DFT results

crystal, space group, case, theory, remark, result
RuSi, "Pm-3m, No. 221", "stretched along [111] with all other stress components relaxed to a constant 8 GPa hydrostatic pressure, stress and strain in excess of their hydrostatic values", DFT-PBEsol, past the first instability in r2SCAN, tensile stress (true) at 10% extension 19.7 GPa; tensile stress (true) at 12.5% extension 22.2 GPa; tensile stress (true) at 15% extension 23.8 GPa; tensile stress (true) at 17.5% extension 24.8 GPa; tensile stress (true) at 20% extension 25.4 GPa; tensile stress (true) at 22.5% extension 25.6 GPa
ZnS, "P6_3mc, No. 186", "B4 structure, tensile axis ∥ [10-10], uniaxial stress state", DFT-r2SCAN, -, tensile stress (true) at 15% extension 12.1 GPa; tensile stress (true) at 15.4% extension 12.2 GPa; tensile stress (true) at 15.8% extension 12.2 GPa; tensile stress (true) at 17.5% extension 11.9 GPa; tensile stress (true) at 20% extension 5.88 GPa
W, "Im-3m, No. 229", "ordered Mo-for-W substitution (1 per 16 W sites), neutral W15Mo supercell, space group Pm-3m, uniaxial tension along [100], transverse stresses relaxed", DFT-PBEsol, -, tensile stress (true) at 1% extension 4.01 GPa; tensile stress (true) at 2.5% extension 9.58 GPa; tensile stress (true) at 5% extension 18.1 GPa; tensile stress (true) at 7.5% extension 24.8 GPa; tensile stress (true) at 10% extension 28.6 GPa; tensile stress (true) at 12.5% extension 29.7 GPa
AlN, "P6_3mc, No. 186", "ordered Y-for-Al substitution (1 per 4 Al sites), B4 parent lattice, cell formula Al3YN4, cell symmetry P3m1, total charge 0, complete (0001) planes of Y, [0001] tensile test under uniaxial stress conditions", DFT-PBEsol, "the cell distorts with no load, and only one orientation of that was followed; a plane has slipped, so the cell is no longer wurtzite", tensile stress (true) at 1% extension 3.31 GPa; tensile stress (true) at 2.5% extension 8.24 GPa; tensile stress (true) at 5% extension 16.1 GPa; tensile stress (true) at 7.5% extension 23.1 GPa; tensile stress (true) at 10% extension 28.7 GPa; tensile stress (true) at 12.5% extension 32.3 GPa
Y2O3, "Ia-3, No. 206", "bixbyite (Ia-3), pulled along [110], other stress components allowed to relax", DFT-PBEsol, -, tensile stress (true) at 1% extension 1.73 GPa; tensile stress (true) at 2.5% extension 4.19 GPa; tensile stress (true) at 5% extension 8.00 GPa; tensile stress (true) at 7.5% extension 11.4 GPa; tensile stress (true) at 10% extension 14.4 GPa; tensile stress (true) at 12.5% extension 16.8 GPa
Ti2AlN, "P6_3/mmc, No. 194", "MAX phase, uniaxial tension along [0001], all other stress components relaxed", DFT-r2SCAN, -, tensile stress (true) at 1% extension 2.67 GPa; tensile stress (true) at 2.5% extension 6.53 GPa; tensile stress (true) at 5% extension 12.6 GPa; tensile stress (true) at 7.5% extension 18.0 GPa; tensile stress (true) at 10% extension 22.5 GPa; tensile stress (true) at 12.5% extension 26.0 GPa
MoP, P-6m2, "WC-type structure, in tension along [0001], other stresses relaxed", DFT-r2SCAN, -, tensile stress (true) at 1% extension 4.10 GPa; tensile stress (true) at 2.5% extension 10.1 GPa; tensile stress (true) at 5% extension 19.3 GPa; tensile stress (true) at 7.5% extension 27.0 GPa; tensile stress (true) at 10% extension 31.8 GPa; tensile stress (true) at 12.5% extension 34.4 GPa
P, "Cmce, No. 64", "black-P-type (axes a < c < b), uniaxial tensile stress along [001]", r²SCAN+rVV10, -, tensile stress (true) at 30% extension 8.44 GPa; tensile stress (true) at 32.5% extension 8.22 GPa
BaZrO3, Pm-3m, "cubic perovskite structure, in tension along [111], other stresses relaxed", RPBE, -, tensile stress (true) at 1% extension 2.01 GPa; tensile stress (true) at 2.5% extension 4.89 GPa; tensile stress (true) at 5% extension 9.46 GPa
NiSi, "Pnma, No. 62", "structure type MnP, lattice parameters b < a < c, loaded normal to (001) under uniaxial strain conditions, zero lateral strain", DFT-r2SCAN, "the structure may change to another form before the highest stress; not well converged with the k-mesh, so an early peak may not be real; past the first instability in r2SCAN", tensile stress (true) at 30% extension 29.2 GPa; tensile stress (true) at 33% extension 29.5 GPa; tensile stress (true) at 34.5% extension 29.1 GPa; tensile stress (true) at 36% extension 13.4 GPa
CoAl, "Pm-3m, No. 221", "under uniaxial tension along [100], all other stress components relaxed", DFT-PBEsol, past the first instability in r2SCAN, tensile stress (true) at 42.5% extension 38.2 GPa; tensile stress (true) at 45% extension 40.2 GPa; tensile stress (true) at 47.5% extension 41.9 GPa; tensile stress (true) at 50% extension 43.4 GPa; tensile stress (true) at 52.5% extension 44.5 GPa; tensile stress (true) at 55% extension 45.3 GPa
PtAl2, "Fm-3m, No. 225", "fluorite structure, uniaxial tension along [210], all other stress components relaxed", RPBE, past the first instability in r2SCAN, tensile stress (true) at 25% extension 20.9 GPa; tensile stress (true) at 27.5% extension 22.1 GPa; tensile stress (true) at 30% extension 22.7 GPa; tensile stress (true) at 32.5% extension 22.7 GPa; tensile stress (true) at 35% extension 22.1 GPa
Pt2Si, "I4/mmm, No. 139", "under uniaxial tension along [001], all other stress components relaxed", DFT-r2SCAN, past the first instability in r2SCAN, tensile stress (true) at 17.5% extension 24.1 GPa; tensile stress (true) at 20% extension 26.4 GPa; tensile stress (true) at 22.5% extension 28.5 GPa; tensile stress (true) at 25% extension 30.7 GPa; tensile stress (true) at 27.5% extension 32.4 GPa; tensile stress (true) at 30% extension 33.6 GPa
Mo2C, "Pbcn, No. 60", "ζ-Fe2N type, a < c < b, tensile σ along [100] only, all other stress components zero", RPBE, -, tensile stress (true) at 1% extension 2.94 GPa; tensile stress (true) at 2.5% extension 6.94 GPa; tensile stress (true) at 5% extension 12.5 GPa; tensile stress (true) at 7.5% extension 16.8 GPa; tensile stress (true) at 10% extension 19.9 GPa; tensile stress (true) at 12.5% extension 22.0 GPa
MgF2, P42/mnm, "rutile-type structure, in tension along [001], other stresses relaxed", DFT-r2SCAN, past the first instability in r2SCAN, tensile stress (true) at 35% extension 24.3 GPa; tensile stress (true) at 37.5% extension 24.1 GPa; tensile stress (true) at 40% extension 23.7 GPa
CuZn, "Pm-3m, No. 221", "under uniaxial tension along [100], all other stress components relaxed", DFT-r2SCAN, "so low a stress is rough, and there may be a later peak", tensile stress (true) at 7.5% extension 0.42 GPa
Mo, "Im-3m, No. 229", "ordered Os-for-Mo substitution (1 per 16 Mo sites), neutral Mo15Os supercell, space group Pm-3m, uniaxial tension along [100], transverse stresses relaxed", RPBE, -, tensile stress (true) at 1% extension 3.33 GPa; tensile stress (true) at 2.5% extension 8.08 GPa; tensile stress (true) at 5% extension 15.0 GPa; tensile stress (true) at 7.5% extension 20.1 GPa; tensile stress (true) at 10% extension 23.3 GPa; tensile stress (true) at 11.2% extension 24.0 GPa
AlSb, F-43m, "in tension along [100], other stresses relaxed", DFT-PBEsol, -, tensile stress (true) at 15% extension 9.48 GPa; tensile stress (true) at 17.5% extension 11.0 GPa; tensile stress (true) at 20% extension 12.3 GPa; tensile stress (true) at 22.5% extension 13.3 GPa; tensile stress (true) at 25% extension 14.0 GPa; tensile stress (true) at 27.5% extension 14.3 GPa
TiN, Fm-3m, "ordered alloy with Al on 1 of 8 Ti sites, neutral Ti7AlN8 cell of symmetry Fm-3m, in tension along [100], other stresses relaxed", RPBE, -, tensile stress (true) at 1% extension 4.46 GPa; tensile stress (true) at 2.5% extension 10.1 GPa; tensile stress (true) at 5% extension 17.4 GPa; tensile stress (true) at 7.5% extension 22.6 GPa; tensile stress (true) at 10% extension 26.0 GPa; tensile stress (true) at 12.5% extension 27.5 GPa
Pt, "Fm-3m, No. 225", "under uniaxial tension along [100], all other stress components relaxed", DFT-r2SCAN, "a lower, probably false magnetic state was set aside; sensitive to the electronic smearing; past the first instability in r2SCAN", tensile stress (true) at 7.5% extension 10.2 GPa; tensile stress (true) at 10% extension 13.6 GPa; tensile stress (true) at 12.5% extension 17.3 GPa; tensile stress (true) at 15% extension 20.9 GPa; tensile stress (true) at 17.5% extension 23.9 GPa; tensile stress (true) at 20% extension 26.0 GPa
Ni3Si, "Pm-3m, No. 221", "L1_2 structure, uniaxial tension along [100], all other stress components relaxed", DFT-r2SCAN, "run without spin, though a magnetic state lies lower at the highest stress; past the first instability in r2SCAN", tensile stress (true) at 20% extension 39.5 GPa; tensile stress (true) at 22.5% extension 41.5 GPa; tensile stress (true) at 25% extension 43.0 GPa; tensile stress (true) at 27.5% extension 43.5 GPa; tensile stress (true) at 30% extension 43.6 GPa; tensile stress (true) at 32.5% extension 43.4 GPa
GaN, "F-43m, No. 216", "under uniaxial tension along [111], all other stress components relaxed", DFT-r2SCAN, -, tensile stress (true) at 13.6% extension 34.6 GPa; tensile stress (true) at 15% extension 34.1 GPa; tensile stress (true) at 17.5% extension 28.2 GPa
NbN, "Fm-3m, No. 225", "stretched along [111] with all other stress components relaxed to a constant 4 GPa hydrostatic pressure, stress and strain in excess of their hydrostatic values", RPBE, "in r2SCAN the structure is unstable, or nearly so, even before it's strained", tensile stress (true) at 1% extension 1.78 GPa; tensile stress (true) at 2.5% extension 4.65 GPa; tensile stress (true) at 5% extension 9.86 GPa; tensile stress (true) at 7.5% extension 14.3 GPa; tensile stress (true) at 10% extension 17.8 GPa; tensile stress (true) at 12.5% extension 19.9 GPa
TiAl3, I4/mmm, "D022 structure, in tension along [001], other stresses relaxed", DFT-PBEsol, -, tensile stress (true) at 1% extension 2.07 GPa; tensile stress (true) at 2.5% extension 5.09 GPa; tensile stress (true) at 5% extension 9.72 GPa; tensile stress (true) at 7.5% extension 13.7 GPa; tensile stress (true) at 10% extension 17.1 GPa; tensile stress (true) at 12.5% extension 19.8 GPa
HfSi2, "Cmcm, No. 63", "C49 phase (c < a < b setting), uniaxial tension along [100], lateral stresses relaxed", DFT-r2SCAN, past the first instability in r2SCAN, tensile stress (true) at 25% extension 23.4 GPa
Ru, P63/mmc, "ordered alloy with Mo on 1 of 16 Ru sites, neutral Ru15Mo cell of symmetry P-6m2, in tension along [0001], other stresses relaxed", DFT-PBEsol, -, tensile stress (true) at 11.2% extension 45.9 GPa; tensile stress (true) at 12.5% extension 44.6 GPa
GaSb, "F-43m, No. 216", "uniaxial tension along [100] superimposed on a constant hydrostatic tensile stress of 2 GPa, other stress components relaxed, stress and strain relative to the hydrostatic state", DFT-PBEsol, -, tensile stress (true) at 30% extension 10.4 GPa
Ni3Al, Pm-3m, "L12 structure, in tension along [100], other stresses relaxed", DFT-PBEsol, past the first instability in PBEsol, tensile stress (true) at 27.5% extension 37.4 GPa; tensile stress (true) at 30% extension 38.7 GPa; tensile stress (true) at 32.5% extension 39.3 GPa; tensile stress (true) at 35% extension 39.7 GPa; tensile stress (true) at 37.5% extension 39.4 GPa; tensile stress (true) at 40% extension 38.8 GPa
SiO2, "P4_12_12, No. 92", "α-cristobalite, uniaxial tension along [100], other stresses relaxed", DFT-r2SCAN, -, tensile stress (true) at 32.5% extension 44.2 GPa; tensile stress (true) at 35% extension 47.7 GPa; tensile stress (true) at 36.7% extension 49.8 GPa; tensile stress (true) at 37.1% extension 50.1 GPa; tensile stress (true) at 37.5% extension 49.9 GPa; tensile stress (true) at 38.1% extension 48.7 GPa
BN, "P6_3mc, No. 186", "B4 structure, tensile axis ∥ [10-10], uniaxial stress state", DFT-r2SCAN, -, tensile stress (true) at 11.2% extension 66.2 GPa; tensile stress (true) at 11.9% extension 65.9 GPa; tensile stress (true) at 12.5% extension 62.0 GPa
TiSi2, "Cmcm, No. 63", "C49 structure, axes a < c < b, uniaxial tension along [100], other stresses relaxed", RPBE, past the first instability in r2SCAN, tensile stress (true) at 15% extension 20.0 GPa; tensile stress (true) at 17.5% extension 20.5 GPa; tensile stress (true) at 20% extension 20.2 GPa; tensile stress (true) at 22.5% extension 19.5 GPa
Al3Sc, "Pm-3m, No. 221", "L1_2 structure, uniaxial tension along [211], all other stress components relaxed", RPBE, -, tensile stress (true) at 1% extension 1.60 GPa; tensile stress (true) at 2.5% extension 3.72 GPa; tensile stress (true) at 5% extension 6.57 GPa; tensile stress (true) at 7.5% extension 8.40 GPa; tensile stress (true) at 10% extension 9.31 GPa; tensile stress (true) at 12.5% extension 10.3 GPa